Calculated properties

cubic Dy2O3 (Ia-3), substitutional phosphorus impurity at the oxygen site (P(O)); hybrid DFT (HSE06); nearest-neighbour distance dNN of P (neighbour: O), charge +7 1.53 Å; off-centre displacement of the P atom at charge +7 1.95 Å
a-InGaZnO4 (6.9 OH/nm²), surface O atom (bonded to Ga, and to Ti of the adsorbate; 0.3 Å below the adsorbate-free surface's top heavy atom; one of 2 alike) beside the adsorbed product of the step O-H* + O-Ti(OiPr)3* → (O)2Ti(OiPr)2* + iPrOH (earlier: Ti(OiPr)4 binds at O-H and loses OiPr as iPrOH), coverage 0.86 per nm²; r²SCAN ΔSCF on r²SCAN+rVV10 geometries (remark: its lab check passed, but had no case like this; one small patch, and a learned potential made the glass; the surface is metastable, as it has a lower form; the product may have lower forms); binding energy Eb of the oxygen 1s level with respect to the vacuum level of the surface without adsorbates (calibrated to one measured line) 535.08 eV; O 1s relative binding energy (substrate line set to zero) 0.53 eV; O 1s core-level shift excluding final-state screening, relative to the same line of the substrate 0.18 eV; O 1s final-state shift vs. the substrate line 0.35 eV
oxygen interstitial (O_i) in a-In-Ga-Zn-O with In:Ga:Zn = 2:1:1, charge -2, as an oxide ion, with O bonded to Zn at 1.96 Å, Zn at 2.00 Å, Zn at 2.06 Å, In at 2.28 Å; DFT (r2SCAN) (remark: a learned potential made the glass; a lower form exists); highest local vibrational mode frequency of the defect (harmonic, frozen host) 444 cm-1; Bader partial charge on that oxygen -1.28 e
a free-standing (010) film of 6 cation layers cut from polar orthorhombic (Pca21) HfO2, polar axis c, with 2 H2O taken up on each face per 26 Å² cell; r²SCAN on r²SCAN+rVV10 geometries (remark: the same calculation in r2SCAN+rVV10 missed its lab check; the bare film is only metastable); ΔE_ads per H2O vs. the bare slab (exothermic if negative) -1.859 eV
clean TiN(100) slab, F atom (bonded to Ta, and to Ti of the surface; one of 4 alike) of intact adsorbed TaF5, coverage 0.86 per nm²; r²SCAN+rVV10; bond length d(F-Ta) 1.97 Å; adsorbate–surface F–Ti bond length 2.18 Å; height z (z = 0 at the top heavy atom of the adsorbate-free surface) 2.1 Å
reaction SiH(CH3)3(g) → SiC(s) + H2(g) + 2 CH4(g); r²SCAN+rVV10//rev-vdW-DF2 (remark: not checked against measurements); reaction energy without zero-point or thermal corrections -0.39 eV; reaction free energy at 200 °C with each gas at 1 bar -1.49 eV; reaction free energy at 300 °C with each gas at 1 bar -1.69 eV; reaction free energy at 400 °C with each gas at 1 bar -1.88 eV
a 2-atom Bi cluster on bare NiAl(110), lowest flat-lying form; r²SCAN+rVV10; shortest Bi-Bi distance in the cluster 3.59 Å; shortest distance to a surface Ni atom 2.64 Å; Bader charge transfer from the cluster to the support (positive when the cluster loses electrons) -0.24 e; sum of the Hirshfeld spin moments of the cluster atoms 0.0 Bohr magnetons; cluster–support adhesion energy, E_adh (gas-phase cluster fixed in the adsorbed geometry as reference, positive for binding) 5.99 eV
Si grain-boundary diffusion in fcc Rh along the Σ5 (210)[001] symmetric tilt boundary; DFT (r2SCAN) (remark: this method missed its lab check); segregation energy referenced to the solute's lowest-energy site in bulk Rh (negative values favor segregation) -0.91 eV
substitutional S on the O site near the interface of amorphous Al2O3 on monolayer MoS2, 3.6 Å into the amorphous Al2O3 from interface 1, at a site bonded to 3 Al; HSE06+D3(BJ) (remark: one site in one model; a metastable level; not converged with the cell's size; this method missed its lab check; includes rebonding); vertical charge transition level (+1 → 0, at the charge-+1 geometry) above the valence band edge of monolayer MoS2 2.09 eV; structural relaxation energy after vertical charging, q = +1 to q = 0 1.57 eV; configuration coordinate displacement ΔQ for the +1/0 transition 4.3 amu^½ Å
amorphous multicomponent oxide with In, Ga and Zn cations in a mole ratio of 2:1:3, O atom (bonded to 1 In and 3 Zn at 1.96 to 2.30 Å), defect-free, quenched sample 4; DFT (r2SCAN) (remark: such values missed their lab check; a learned potential made the glass); C_Q(¹⁷O) 3.07 MHz; quadrupole asymmetry parameter η 0.12
RuAl (Pm-3m), free-standing 1.83 nm diameter [110] nanowire, 84 atoms per repeat, as Al42Ru42; RPBE on rescaled r²SCAN geometries (remark: functionals differ widely on its moments); DOS at EF 0.890 states/(eV atom)
AlN, vacancy on the nitrogen sublattice next to a substitutional hafnium impurity at the aluminum site (V(N)–Hf(Al)), in its lowest form at each charge; hybrid DFT (HSE06) (remark: not checked against measurements); defect relaxation volume in charge state +1 at EF = E_VBM 5.4 Å^3; relaxation volume for q = +1, EF at the CBM 12.4 Å^3; change in formation energy per unit tensile biaxial strain in the (001) plane for charge state +1 with the Fermi level at the valence band maximum -85 meV/%; strain sensitivity of the defect formation energy under [100] uniaxial tensile stress, signed minimum over orientations (q = +1, Fermi level at VBM) -72 meV/%; maximum strain derivative of the defect formation energy over orientations, uniaxial tension along [100], charge state +1, Fermi level at the VBM -9 meV/%
Ge(100)-(2×1) with the dangling bond of every dimer atom saturated by one H, surface Ge atom (bonded to 3 Ge, and to N of the adsorbate; 0.1 Å above the adsorbate-free surface's top heavy atom) beside the adsorbed product of the step Ge-H* + SiH3(NiPr2) → Ge-NiPr2* + SiH4, coverage 0.78 per nm²; r²SCAN on r²SCAN+rVV10 geometries (remark: the product may have lower forms); Bader charge on Ge in the ground state 0.61 e; Bader atomic charge q(Ge) in the core-hole final state, hole charge counted 0.37 e
uncovered (0001) face of ruthenium, band of the rock of CH2 bonded to O and Ru (mixed with the twist of CH2 bonded to O and Ru; one mode per cell) at the reacting site after the step OMe* → H2C=O* + H* (earlier: OMe is adsorbed alone), 1.0 nm² cell; r²SCAN+rVV10 (remark: not checked against measurements; the product may have lower forms); integrated IR absorption intensity per cell, polarised along the surface normal 0.0 km/mol
selenium on the silicon site near the SiO2/silicon(001) interface, 3.7 Å into the Si from interface 1; DFT (r2SCAN) (remark: one site in one model; the same calculation in HSE06 missed its lab check); ε(+2/+1) − E_VBM, Si 0.03 eV; ε(+1/0) − E_VBM, Si 0.65 eV
FE Hf0.5Zr0.5O2(111) (Pca2_1) between (111)-oriented rhodium plates with no voltage across them, 6 cation planes thick, ordered alloy, fcc Rh strained to fit the film, abrupt single-domain model, polarization counted from cubic fluorite, with 1/2 N added for each outermost cation at its top interface, polarized away from the top interface, planes counted from the interface that the polarization points away from; r²SCAN+rVV10 (remark: not checked against measurements); out-of-plane polar shift between the cation and anion sublattices at cation layer 1 0.14 Å; out-of-plane polar shift between the cation and anion sublattices at cation layer 2 0.14 Å; out-of-plane polar shift between the cation and anion sublattices at cation layer 3 0.15 Å; out-of-plane polar shift between the cation and anion sublattices at cation layer 4 0.15 Å; out-of-plane polar shift between the cation and anion sublattices at cation layer 5 0.14 Å; out-of-plane polar shift between the cation and anion sublattices at cation layer 6 0.20 Å